r2SCAN meta-GGA gives the YbNi (001) surface (Pnma) (top layer YbNi, then YbNi) a work function of 2.96 eV. r2SCAN+rVV10 gives a random alloy of WS1.256O0.744 (R3m) a mixing energy of 53.3 meV/atom, an interaction parameter of 0.343 eV per shared site, a density of 7.91 g/cm³ and a volume above Vegard's law of 7.8 %. r2SCAN meta-GGA gives a neutral Y vacancy in YAl$_3$O$_6$ (C2/c) (Y-rich) a formation energy of 14.71 eV. r2SCAN+rVV10 gives BaSr3Pt (I4mm) a volume of 46.3 Å³/atom. DD-RSH-CAM predicts that a Bi vacancy in Ba$_2$CaBi$_2$ (Cmc2$_1$) (site 4a at 0 0.18 0.74) has a transition level above valence band (+2/+1) of 0.58 eV, a transition level below conduction band (+2/+1) of 0.89 eV, a transition level above valence band (+1/0) of 1.41 eV and a transition level below conduction band (+1/0) of 0.06 eV. r2SCAN with HSE06 band edges predicts that the Li interstitial in alpha-gallium phosphate (in the growth that favours it most) (remark: further charges may be stable) has a formation energy with Fermi level in mid gap of 0.03 eV. HSE06 hybrid DFT gives a chemically disordered alloy of CuGa$_{0.25}$Al$_{0.75}$S$_2$ (I-42d) a theoretical band gap of 2.80 eV. r2SCAN+rVV10 with HSE06 band edges predicts that a Sb-on-Al antisite in InAlSb$_2$ (R3m) has a zero phonon line (electron capture at charge +1) of 0.66 eV, a relaxation energy (electron capture at charge +1) of 0.14 eV, a mean phonon energy (electron capture at charge +1) of 21 meV, a lower bound on the Huang Rhys factor (electron capture at charge +1) of 6.5, a classical barrier to nonradiative capture (electron capture at charge +1) of 0.51 eV and an emission peak if radiative (electron capture at charge +1) of 0.53 eV.